Computed values

ZnTe [F-43m], intrinsic stacking fault on (111), repeated every 49 Å
functional: HSE06 on r²SCAN geometries
calculated band gap without the fault: 2.238 eV

zinc(II) oxide [P63mc], extrinsic stacking fault on (0001), with a periodicity of 50 Å
functional: HSE06 on r²SCAN geometries
calculated band gap without the fault: 2.544 eV

GaSb [F-43m], coherent twin boundary on (111), a rotation twin, under 2% compressive biaxial strain in the plane, repeated every 36 Å
functional: HSE06 on r²SCAN geometries
remark: not checked against measurements
calculated band gap without the fault: 0.901 eV

InAs [P63mc], prismatic stacking fault on (11-20), with a shift of 1/2[1-101], repeated every 30 Å
functional: DFT (r2SCAN)
remark: not checked against measurements
calculated band gap without the fault: 0.139 eV

cadmium(II) telluride [F-43m], twin lamella three spacings thick on (111), interface pair recurring every 57 Å
functional: TASK on r²SCAN geometries
remark: not checked against measurements
calculated band gap without the fault: 1.985 eV

ZnSe [F-43m], coherent twin boundary on (111), a rotation twin, repeated every 36 Å
functional: TASK on r²SCAN geometries
remark: not checked against measurements
calculated band gap without the fault: 2.937 eV

zinc(II) sulfide [F-43m], twin lamella three spacings thick on (111), interface pair recurring every 56 Å
functional: TASK on r²SCAN geometries
remark: not checked against measurements
calculated band gap without the fault: 3.892 eV